Calculated properties

## monoclinic NbSb2 in C2/m, monoclinic
WC results
remark: doubtful
electronic density of states near the Fermi level (within about 0.2 eV): 0.148 states/eV per atom

## rhombohedral Sn2AuIrZr2 in R3m, rhombohedral, Ru dopant on an Ir site, substituted fraction x = 1/4
GGA-PBE results
remark: doubtful: it includes the strain energy of another functional's geometry
energy of substitution: 1.40 eV

## tetragonal GeSi5N8 in I-4, tetragonal, neutral N vacancy (next to 3 Si), relative to the pure elements, supercell of 28 atoms
PET-OMat-S (machine-learned potential) results
defect formation enthalpy ΔHf: 4.55 eV

## CrB-type NiHf
GGA-PBEsol results
calculated energy band gap: 0.00 eV

## GaAlTe2, freestanding sheet
HSE06@PBE results
conduction band minimum below the vacuum level: 3.38 eV

## alpha-quartz SiO2, (0001) slab, 9.1 Å thin film
GGA-PBEsol results
ionisation energy: 8.36 eV
experiment: SiO2 (amorphous): ionisation energy = 9.4 eV

## tetragonal CuZr2Se4 in I41/amd, tetragonal
GGA-PBEsol results
cell parameter a: 7.620 angstrom
cell length c: 10.78 angstrom

## monoclinic Bi2Sb2S3Te3 in Cm, monoclinic, freestanding sheet, number of layers: 1
HSE06@PBE results
calculated minimum vertical band gap: 1.559 eV

## PbO-type FeTe, freestanding sheet, 2 ML
optB88-vdW results
electronic density of states near the Fermi level (within about 0.2 eV): 0.615 states/eV per atom
spin polarization near the Fermi level: 8.61 %
largest on-site spin moment: 2.135 Bohr magnetons

## tetragonal WGe2 in I4/mmm, tetragonal, (100) slab, 8.3 Å thin film
GGA-PBE results
remark: doubtful: it includes the strain energy of another functional's geometry
surface formation energy: 1.86 J/m²

## Ge2N2O in Cmc21, neutral O interstitial, 30-atom cell, from the pure elements
GGA-PBEsol results
defect formation enthalpy ΔHf: 0.85 eV

## hexagonal diamond Sn in P63/mmc, hexagonal, (10-10) slab, film thickness: 11.9 Å, termination: H
PBE+D3 results
conduction band minimum below the vacuum level: 4.16 eV

## bcc Fe in Im-3m, neutral N interstitial, 32-atom cell
GGA-PBEsol results
largest atomic shift in the host crystal: 0.330 angstrom

## Ga2Au, (111)-oriented film, thickness ≈ 7 Å, Al substituted for the outermost Ga
PBEsol+SOC results
vacuum work function: 4.24 eV

## rhombohedral InScN2 in R-3m, rhombohedral, neutral In vacancy, 32 atoms per supercell
GGA-PBE results
remark: doubtful
total spin moment ms of the cell: 0.461 Bohr magnetons
largest on-site spin moment: 0.187 Bohr magnetons

## tetragonal PbSn3O4 in I4mm, tetragonal
revPBE+D3(BJ) results
calculated energy band gap: 0.27 eV